Relaxed structures from a DFT study of these cases:
- (cyclopentadienyl)tris(dimethylamido)hafnium adsorbed on a full inhibitor layer of octylphosphonic acid (bound by OctPO3H2 + NH2* → PC8H18O3* + NH3; 4.3 per nm²) on amorphous Si3N4 with 4.3 NH2 and 4.3 NH per nm²
- the reaction [C8H17O3P]H* + HfCp(NMe2)3 → [C8H17O3P]Hf(C5H5)(NMe2)2* + HNMe2 (HfCp(NMe2)3 = (cyclopentadienyl)tris(dimethylamido)hafnium) at a full inhibitor layer of octylphosphonic acid (bound by OctPO3H2 + NH2* → PC8H18O3* + NH3; 4.3 per nm²) on amorphous Si3N4 with 4.3 NH2 and 4.3 NH per nm²
- the reaction N-H* + HfCp(NMe2)3 → N-Hf(C5H5)(NMe2)2* + HNMe2 (HfCp(NMe2)3 = (cyclopentadienyl)tris(dimethylamido)hafnium) at a full inhibitor layer of octylphosphonic acid (bound by OctPO3H2 + NH2* → PC8H18O3* + NH3; 4.3 per nm²) on amorphous Si3N4 with 4.3 NH2 and 4.3 NH per nm²
- (cyclopentadienyl)tris(dimethylamido)hafnium adsorbed on a full inhibitor layer of octylphosphonic acid (bound by OctPO3H2 + NH2* → PC8H18O3* + NH3; 4.3 per nm²), less one molecule per cell, on amorphous Si3N4 with 4.3 NH2 and 4.3 NH per nm²
- the reaction [C8H17O3P]H* + HfCp(NMe2)3 → [C8H17O3P]Hf(C5H5)(NMe2)2* + HNMe2 (HfCp(NMe2)3 = (cyclopentadienyl)tris(dimethylamido)hafnium) at a full inhibitor layer of octylphosphonic acid (bound by OctPO3H2 + NH2* → PC8H18O3* + NH3; 4.3 per nm²), less one molecule per cell, on amorphous Si3N4 with 4.3 NH2 and 4.3 NH per nm²
- the reaction N-H* + HfCp(NMe2)3 → N-Hf(C5H5)(NMe2)2* + HNMe2 (HfCp(NMe2)3 = (cyclopentadienyl)tris(dimethylamido)hafnium) at a full inhibitor layer of octylphosphonic acid (bound by OctPO3H2 + NH2* → PC8H18O3* + NH3; 4.3 per nm²), less one molecule per cell, on amorphous Si3N4 with 4.3 NH2 and 4.3 NH per nm²

They can include metastable forms and reference structures, such as a clean host or a free molecule. Learned potentials proposed many of the starting structures, and made any amorphous part.

A slab (C41H108HfN44O12P4Si31), relaxed in r2SCAN+rVV10 with the first 39 atoms held:
241
Lattice="10.7284 0 0 0.5929 10.8538 0 0 0 35" pbc="T T F"
H 2.188 4.547 6
H 5.754 2.33 6.18
H 10.494 4.261 6.169
H 3.997 7.335 6.398
H 6.981 8.052 6.418
H 3.483 2.948 6.589
H 6.258 10.457 6.727
H 5.228 4.859 6.786
Si 1.007 4.577 6.898
H 1.956 8.568 7.009
H 10.335 1.802 7.178
N 3.734 6.919 7.282
Si 5.192 1.868 7.478
N 3.711 2.662 7.536
N 8.811 6.255 7.483
H 2.967 10.382 7.474
N 5.474 0.144 7.553
H 8.732 0.884 7.606
H 11.187 8.916 7.608
N 0.959 6.191 7.706
Si 7.428 7.49 7.714
N 8.138 0.096 7.828
Si 4.791 5.75 7.882
Si 2.231 7.385 7.867
N 10.335 8.554 8.019
N 1.193 3.546 8.275
Si 10.277 6.88 8.401
N 3.258 10.443 8.433
Si 10.619 2.415 8.501
N 6.178 6.616 8.522
Si 6.697 0.455 8.707
N 6.376 2.136 8.839
Si 2.889 3.427 8.774
Si 9.291 9.658 8.783
Si 8.696 4.95 8.914
N 7.897 8.588 8.904
N 9.094 3.269 8.985
N 3.942 4.813 9.137
N 2.371 7.853 9.543
Si 2.245 0.791 9.625
N 0.526 1.14 9.564
Si 3.478 9.26 9.635
Si 7.484 3.038 9.848
N 9.811 5.954 9.791
N 7.273 4.748 9.885
N 3.077 2.251 9.99
N 4.973 8.667 10.048
Si 6.632 8.916 10.025
Si 6.413 6.203 10.21
N 7.098 10.526 10.333
N 9.635 10.51 10.316
Si 3.947 5.072 10.834
N 3.35 10.536 10.844
Si 10.484 0.316 10.904
Si 1.986 7.032 11.08
N 7.031 7.593 11.072
N 4.997 6.301 11.21
N 2.308 5.325 11.251
N 7.751 2.493 11.478
Si 10.041 5.745 11.462
Si 8.405 10.313 11.503
Si 3.667 2.454 11.612
N 4.667 3.789 11.656
N 0.401 7.059 11.734
Si 4.711 7.942 11.656
N 0.9 9.72 11.651
N 10.553 4.141 11.887
N 4.747 1.244 12.149
N 3.012 7.978 12.126
N 10.455 1.394 12.272
Si 9.4 2.812 12.325
Si 10.595 8.548 12.33
Si 4.367 10.719 12.288
Si 1.486 4.267 12.389
N 8.941 8.831 12.367
Si 6.444 1.727 12.525
N 8.747 6.038 12.528
Si 7.886 7.478 12.518
N 2.22 2.698 12.559
H 4.781 4.141 12.629
N 5.197 9.272 12.683
Si 2.196 9.4 12.708
N 7.381 0.354 12.856
Si 1.25 1.439 13.233
H 8.504 5.274 13.161
N 2.281 0.001 13.33
H 5.155 9.076 13.696
O 6.89 7.411 13.797
H 7.967 10.763 13.765
N 8.933 3.368 13.871
O 1.625 4.989 13.887
N 0.918 8.65 13.875
O 6.258 2.535 13.955
O 4.201 5.061 14.054
H 1.148 7.761 14.318
H 8.259 2.863 14.426
H 9.703 3.691 14.439
H 0.621 9.304 14.599
O 0.668 1.885 14.697
P 2.955 4.843 14.839
O 4.233 1.628 15.209
P 5.735 1.855 15.33
P 6.649 7.936 15.281
H 3.552 2.534 15.366
O 5.235 8.333 15.454
O 7.694 9.079 15.457
O 6.524 0.619 15.603
O 2.807 3.516 15.567
H 7.334 10.035 15.583
H 8.066 6.105 15.695
H 3.023 7.075 15.687
H 10.006 9.495 15.917
H 0.452 4.448 16.016
H 6.404 5.81 16.138
C 2.72 6.105 16.098
P 0.442 2.012 16.249
C 7.215 6.534 16.239
H 5.554 4.01 16.271
H 1.658 6.138 16.362
C 6.074 3.096 16.567
H 7.152 3.299 16.562
O 9.949 1.195 16.682
C 10.772 3.714 16.707
H 9.678 3.775 16.668
H 1.478 8.219 16.926
C 10.24 9.277 16.946
O 1.578 1.405 17.047
H 4.594 6.048 17.16
C 3.55 5.793 17.357
C 0.648 8.63 17.478
H 3.353 9.426 17.533
H 3.513 4.719 17.558
H 3.678 0.052 17.686
C 7.598 6.782 17.697
H 8.624 7.157 17.73
H 4.524 2.514 17.932
C 5.614 2.618 17.944
H 8.512 10.262 17.91
C 9.413 9.675 18.012
H 6.014 1.616 18.138
H 1.585 4.178 18.135
H 6.834 8.759 18.058
C 0.522 3.929 18.154
H 7.607 5.817 18.212
Hf 0.277 0.128 18.319
C 3.767 10.12 18.269
H 5.664 7.509 18.367
H 3.155 7.636 18.368
C 6.724 7.754 18.478
H 10.565 5.958 18.566
C 3.043 6.568 18.563
H 8.775 2.126 18.689
H 0.463 2.985 18.704
H 1.97 6.387 18.658
H 4.536 9.58 18.838
H 5.656 4.562 18.868
H 9.4 4.7 18.933
C 0.502 8.607 18.894
C 10.468 4.944 18.974
C 6.039 3.555 19.066
H 7.131 3.644 19.066
N 2.743 10.675 19.141
C 10.016 9.248 19.213
H 3.142 1.69 19.271
H 1.211 8.214 19.599
C 8.931 1.837 19.731
H 4.795 6.338 19.801
C 2.752 0.889 19.918
N 10.191 1.145 19.894
C 3.709 6.257 19.895
C 7.136 7.766 19.948
H 8.076 1.208 20.036
H 8.225 7.674 19.996
H 3.507 5.219 20.19
H 9.638 9.421 20.209
H 7.04 9.902 20.154
H 8.895 2.746 20.348
C 5.57 3.092 20.439
C 10.938 4.909 20.426
H 3.604 0.513 20.509
H 4.476 3.14 20.486
H 1.288 5.107 20.457
H 6.75 6.871 20.451
H 2.042 1.344 20.61
H 5.825 2.033 20.573
H 3.393 8.248 20.641
C 6.722 9.013 20.717
H 10.819 3.887 20.808
H 5.629 9.078 20.782
H 10.342 6.904 20.965
C 3.241 7.216 20.985
H 2.159 7.109 21.13
C 10.371 0.744 21.275
H 0.5 0.076 21.384
H 5.955 4.967 21.425
H 9.149 5.682 21.35
C 10.229 5.884 21.353
H 7.257 3.8 21.555
C 6.166 3.902 21.581
H 9.481 0.217 21.66
H 10.529 1.616 21.928
H 8.41 8.949 22.051
C 7.32 9.07 22.116
H 5.018 7.069 22.188
H 6.757 0.355 22.251
C 3.931 7.025 22.327
H 3.716 6.021 22.717
H 6.968 8.212 22.705
C 10.756 5.825 22.782
H 1.119 5.944 22.771
C 5.634 3.489 22.948
C 7.005 10.362 22.857
H 5.918 10.476 22.945
H 4.544 3.609 22.95
H 3.748 9.068 22.95
H 5.822 2.42 23.102
H 10.57 4.828 23.201
H 10.374 7.876 23.287
H 8.304 4.355 23.431
C 3.517 8.074 23.351
H 2.427 8.045 23.474
H 9.059 6.79 23.686
C 10.152 6.882 23.696
H 6.06 5.349 23.944
C 6.236 4.279 24.108
C 7.649 10.424 24.235
H 8.738 10.364 24.159
C 7.727 4.028 24.298
H 7.929 2.963 24.445
H 5.284 7.943 24.598
C 4.196 7.888 24.7
H 6.809 0.498 24.756
H 7.317 9.592 24.861
H 5.706 4.021 25.03
C 10.665 6.788 25.126
H 3.958 6.91 25.127
H 8.114 4.565 25.167
H 1.023 6.902 25.16
H 3.89 8.651 25.417
H 10.424 5.816 25.562
H 10.228 7.559 25.764
